Calculated properties

1. CdO (P42/mnm), (100) surface, 12.2 Å film: DFT-PBEsol mean nearest-neighbour distance 2.131 Å, film thickness t from the outermost nuclear positions 9.956 Å, closest atom–atom distance 2.080 Å
2. Be₃ZnS₂Se₂ (R3m, #160), (112̄0)-oriented surface, film 3.6 angstroms in thickness: WC ionization potential 6.6 eV
3. FeCoB (Fmmm, #69), (110)-oriented surface, film 3.6 angstroms in thickness: DFT-PBEsol spin polarisation of the electronic states near the Fermi level -47.71 %, highest spin moment of any atom 2.482 μ_B
4. Li₂ZrRh₄Bi (R3̄m, #166), neutral Li_Zr, 32 atoms per supercell, pure elements as reference: DFT-PBE formation energy E_f 2.6 eV
5. MnCo₃ (Pmmm, #47), (110)-oriented surface, film 4.0 angstroms in thickness: DFT-PBE (remark: doubtful: the cells may differ in a second way, such as a distortion that only some of them made, so their differences needn't come from the stated change) mean nearest-neighbour distance 2.381 Å, film thickness t from the outermost nuclear positions 3.214 Å, closest atom–atom distance 2.331 Å
6. Ti2CrN3 (P-3m1), W substituting for Cr, 1 in 4: PET-OMat-S (machine-learned potential) substitution energy 0.9 eV
7. MgZn₂S₃ (R3m, #160), neutral v_S (next to 1 Mg and 3 Zn), supercell of 24 atoms: DFT-PBE calculated widest band gap in the vicinity of the Fermi level 1.354 eV, calculated energy gap between occupied and unoccupied states 1.354 eV
8. LiGaSSe (P3m1), neutral S vacancy, 36-atom cell: PBE+D3 calculated widest band gap in the vicinity of the Fermi level 0.777 eV, calculated energy gap between occupied and unoccupied states 0.000 eV
9. MgTiO₃ (C2/m, #12), neutral v_Ti, 30 atoms per supercell, pure elements as reference: DFT (r2SCAN) formation energy E_f 15.2 eV
10. WMoSi4 (P21/m), (010) surface, 6.8 Å film: DFT (r2SCAN) E_vac − EF 4.2 eV
11. MoC (P63/mmc), (10-10) surface, 7.5 Å film: DFT-PBEsol mean nearest-neighbour distance 2.120 Å, film thickness t from the outermost nuclear positions 6.135 Å, closest atom–atom distance 2.075 Å
12. CoNiCu (P3m1), (11-20) surface, 6.2 Å film: DFT-PBEsol mean nearest-neighbour distance 2.369 Å, film thickness t from the outermost nuclear positions 4.923 Å, closest atom–atom distance 2.303 Å